DFT results

formula, case, method, remark, result
aqueous-phase scission of the silicon–oxygen bond in Si(OH)2F-OSi(OH)3 (a molecular model for SiO2) by H2O2 (whose oxygen–oxygen bond stays intact), "3 further explicit waters, etchant at 1 mol/L, associative path", ωB97M-V/C-PCM//B3LYP-D4, this method missed its lab check, "ΔG(separated reactants → reactant complex) at 25 °C 10.9 kJ/mol; first transition-state free energy with respect to infinitely separated reactants (silicon–oxygen bond formation and hydrogen transfer, 25 °C) 51.7 kJ/mol; Gibbs energy change from the separated reactants to the first intermediate (adduct) at 25 °C 52.3 kJ/mol; ΔG of TS2 vs. separated reactants (H transfer, 25 °C) 72.2 kJ/mol; relative free energy at 25 °C of the adduct formed as the second intermediate, with the sum of the isolated reactants set to zero 69.1 kJ/mol; Gibbs free energy change from the isolated reactants to transition state 3 (silicon–oxygen bond scission) at 25 °C 73.6 kJ/mol"
surface reaction Al(Me-amd)Cl(ads) → Al(Me-amd)(ads) + Cl(ads) on RhAl(110) with mixed Al/Rh termination, "Me-amd: N,N'-dimethylacetamidinate", optB88-vdW//rev-vdW-DF2, the same calculation in rev-vdW-DF2 missed its lab check, barrier height from the adsorbed reactant to the transition state 0.42 eV